DFT results

Task: estimate the r2SCAN meta-GGA result for VNiP in Pnma, No. 62.
Answer: stiffness coefficient c$_{44}$ 109 GPa, stiffness coefficient c$_{55}$ 110 GPa and stiffness coefficient c$_{66}$ 134 GPa